Computed values

## zirconium nickel silicide (Zr2Ni3Si4) (space group Cmce, #64)
r²SCAN results
imaginary part of the interband dielectric function at 3 eV: 15
imaginary part of the interband dielectric function at 5 eV: 11

## La-Zn-Ga compound La4Zn2Ga (space group R-3m, #166)
r²SCAN results
imaginary part of the interband dielectric function at 3 eV: 9.3
imaginary part of the interband dielectric function at 5 eV: 4.9

## Hf-Zr-Ti compound HfZrTi (space group P6_3/mmc, #194)
r²SCAN results
imaginary part of the interband dielectric function at 3 eV: 18
imaginary part of the interband dielectric function at 5 eV: 8.9

## Sr-Mg-Ga compound Sr2Mg5Ga3 (space group P-4m2, #115)
r²SCAN results
imaginary part of the interband dielectric function at 0.5 eV: 36
imaginary part of the interband dielectric function at 0.75 eV: 26
imaginary part of the interband dielectric function at 1 eV: 25
imaginary part of the interband dielectric function at 1.25 eV: 16
imaginary part of the interband dielectric function at 1.5 eV: 26
imaginary part of the interband dielectric function at 2 eV: 23

## zirconium manganese silicide (ZrMn4Si2) (space group P4_2/mnm, #136)
r²SCAN results
imaginary part of the interband dielectric function at 0.5 eV: 66
imaginary part of the interband dielectric function at 0.75 eV: 44
imaginary part of the interband dielectric function at 1 eV: 36
imaginary part of the interband dielectric function at 1.25 eV: 31
imaginary part of the interband dielectric function at 1.5 eV: 26
imaginary part of the interband dielectric function at 2 eV: 20

## zirconium titanium gold germanide (ZrTiAu2Ge4) (space group P4mm, #99)
r²SCAN results
imaginary part of the interband dielectric function at 3 eV: 18
imaginary part of the interband dielectric function at 5 eV: 9.6

## Zn2Co6CN (space group P4/mmm, #123)
r²SCAN results
imaginary part of the interband dielectric function at 0.5 eV: 38
imaginary part of the interband dielectric function at 0.75 eV: 33
imaginary part of the interband dielectric function at 1 eV: 25
imaginary part of the interband dielectric function at 1.25 eV: 21
imaginary part of the interband dielectric function at 1.5 eV: 27
imaginary part of the interband dielectric function at 2 eV: 17

## BaInGa2Ge (space group Imm2)
r²SCAN results
imaginary part of the interband dielectric function at 0.5 eV: 39
imaginary part of the interband dielectric function at 0.75 eV: 44
imaginary part of the interband dielectric function at 1 eV: 28
imaginary part of the interband dielectric function at 1.25 eV: 25
imaginary part of the interband dielectric function at 1.5 eV: 26
imaginary part of the interband dielectric function at 2 eV: 28

## Ca-Pd-Al compound CaPdAl5 (space group P4/mmm, #123)
r²SCAN results
imaginary part of the interband dielectric function at 3 eV: 16
imaginary part of the interband dielectric function at 5 eV: 6.7

## Zr3Rh4P4 (space group Immm)
r²SCAN results
imaginary part of the interband dielectric function at 3 eV: 17
imaginary part of the interband dielectric function at 5 eV: 10

## PdRh2Te6 (space group P-31m)
r2SCAN+rVV10 results
imaginary part of the interband dielectric function at 0.5 eV: 39
imaginary part of the interband dielectric function at 0.75 eV: 39
imaginary part of the interband dielectric function at 1 eV: 29
imaginary part of the interband dielectric function at 1.25 eV: 23
imaginary part of the interband dielectric function at 1.5 eV: 25
imaginary part of the interband dielectric function at 2 eV: 23

## Sc-Ni-Zn compound ScNi3Zn9 (space group C2/m, #12)
r²SCAN results
imaginary part of the interband dielectric function at 0.5 eV: 156
imaginary part of the interband dielectric function at 0.75 eV: 66
imaginary part of the interband dielectric function at 1 eV: 35
imaginary part of the interband dielectric function at 1.25 eV: 22
imaginary part of the interband dielectric function at 1.5 eV: 19
imaginary part of the interband dielectric function at 2 eV: 18

## Ba-Rh-Pd-Ga compound BaRhPd2Ga4 (space group R-3m, #166)
r²SCAN results
imaginary part of the interband dielectric function at 0.5 eV: 26
imaginary part of the interband dielectric function at 0.75 eV: 32
imaginary part of the interband dielectric function at 1 eV: 27
imaginary part of the interband dielectric function at 1.25 eV: 21
imaginary part of the interband dielectric function at 1.5 eV: 18
imaginary part of the interband dielectric function at 2 eV: 13

## strontium zirconium phosphide (SrZrP2) (space group R-3m, #166)
r²SCAN results
imaginary part of the interband dielectric function at 3 eV: 4.9
imaginary part of the interband dielectric function at 5 eV: 9.7

## W-Ni-Ir compound W3NiIr4 (space group I4/mmm, #139)
r²SCAN results
imaginary part of the interband dielectric function at 0.5 eV: 92
imaginary part of the interband dielectric function at 0.75 eV: 66
imaginary part of the interband dielectric function at 1 eV: 57
imaginary part of the interband dielectric function at 1.25 eV: 40
imaginary part of the interband dielectric function at 1.5 eV: 39
imaginary part of the interband dielectric function at 2 eV: 38

## PrIrGe2 (space group Immm)
r²SCAN results
imaginary part of the interband dielectric function at 3 eV: 13
imaginary part of the interband dielectric function at 5 eV: 11

## Sr-Pt-Ga compound SrPtGa3 (space group I4mm, #107)
r²SCAN results
imaginary part of the interband dielectric function at 3 eV: 6.0
imaginary part of the interband dielectric function at 5 eV: 5.7

## Ti-Mn-Ir compound Ti2MnIr (space group P4/mmm, #123)
r²SCAN results
imaginary part of the interband dielectric function at 3 eV: 27
imaginary part of the interband dielectric function at 5 eV: 15

## CaAg3In2 (space group Cmcm)
r²SCAN results
imaginary part of the interband dielectric function at 3 eV: 6.0
imaginary part of the interband dielectric function at 5 eV: 3.7

## Zn-Bi compound Zn5Bi (space group P6/mmm, #191)
r²SCAN results
imaginary part of the interband dielectric function at 3 eV: 9.4
imaginary part of the interband dielectric function at 5 eV: 2.0

## Sc6P3Se2S (space group C2/m, #12)
r²SCAN results
imaginary part of the interband dielectric function at 3 eV: 8.0
imaginary part of the interband dielectric function at 5 eV: 9.0

## scandium zinc nitride (Sc3ZnN) (space group Pm-3m, #221)
r²SCAN results
imaginary part of the interband dielectric function at 3 eV: 9.0
imaginary part of the interband dielectric function at 5 eV: 7.7

## α-Sr2GeN2
r²SCAN results
imaginary part of the interband dielectric function at 3 eV: 4.5
imaginary part of the interband dielectric function at 5 eV: 5.1

## Pt-Cu-Ga compound Pt2CuGa3 (space group R-3c, #167)
r²SCAN results
imaginary part of the interband dielectric function at 0.5 eV: 87
imaginary part of the interband dielectric function at 0.75 eV: 33
imaginary part of the interband dielectric function at 1 eV: 21
imaginary part of the interband dielectric function at 1.25 eV: 23
imaginary part of the interband dielectric function at 1.5 eV: 20
imaginary part of the interband dielectric function at 2 eV: 13

## AgAu7Zn2 (space group I4/mmm)
r²SCAN results
imaginary part of the interband dielectric function at 3 eV: 6.0
imaginary part of the interband dielectric function at 5 eV: 4.6

## Zr4AuSnC2 (space group P-6m2)
r²SCAN results
imaginary part of the interband dielectric function at 0.5 eV: 53
imaginary part of the interband dielectric function at 0.75 eV: 31
imaginary part of the interband dielectric function at 1 eV: 39
imaginary part of the interband dielectric function at 1.25 eV: 26
imaginary part of the interband dielectric function at 1.5 eV: 16
imaginary part of the interband dielectric function at 2 eV: 16

## La-Ag-Al compound La3Ag9Al2 (space group Immm, #71)
r²SCAN results
imaginary part of the interband dielectric function at 3 eV: 6.0
imaginary part of the interband dielectric function at 5 eV: 6.2

## La-Pd-Ag compound La3Pd2Ag3 (space group Cmcm, #63)
r²SCAN results
imaginary part of the interband dielectric function at 0.5 eV: 70
imaginary part of the interband dielectric function at 0.75 eV: 48
imaginary part of the interband dielectric function at 1 eV: 34
imaginary part of the interband dielectric function at 1.25 eV: 25
imaginary part of the interband dielectric function at 1.5 eV: 18
imaginary part of the interband dielectric function at 2 eV: 14

## zirconium aluminum carbide (Zr3Al4C6) (space group R-3m, #166)
r²SCAN results
imaginary part of the interband dielectric function at 3 eV: 6.9
imaginary part of the interband dielectric function at 5 eV: 7.0

## La2Pd2Ge (space group C2/c)
r²SCAN results
imaginary part of the interband dielectric function at 0.5 eV: 39
imaginary part of the interband dielectric function at 0.75 eV: 38
imaginary part of the interband dielectric function at 1 eV: 41
imaginary part of the interband dielectric function at 1.25 eV: 31
imaginary part of the interband dielectric function at 1.5 eV: 27
imaginary part of the interband dielectric function at 2 eV: 20

## W-Rh-Ir compound W2Rh3Ir3 (space group Amm2, #38)
r²SCAN results
imaginary part of the interband dielectric function at 3 eV: 39
imaginary part of the interband dielectric function at 5 eV: 12

## LaRh6Sn4 (space group P-6m2)
r²SCAN results
imaginary part of the interband dielectric function at 0.5 eV: 43
imaginary part of the interband dielectric function at 0.75 eV: 41
imaginary part of the interband dielectric function at 1 eV: 33
imaginary part of the interband dielectric function at 1.25 eV: 32
imaginary part of the interband dielectric function at 1.5 eV: 30
imaginary part of the interband dielectric function at 2 eV: 21